Calculated properties

[RPBE//r2SCAN+rVV10] 2×1 reconstruction of the clean Si(001) surface, reaction H2S(g) → SH* + H* (dissociative adsorption) at neighbouring atoms of two dimers in one row (bare Si and bare Si), A = 2.36 nm² per surface cell (remark: not checked against measurements): E_ads of the unreacted molecule (negative = bound) = -0.10 eV, reaction energy with the separated reactants as the zero of energy, to the product = -1.72 eV